Simulation summary

With r2SCAN, we obtain for Au₃Rb₂(0 0 1) (space group Immm, #71) an adsorption energy of whole N2 in r2SCAN of -0.09 eV.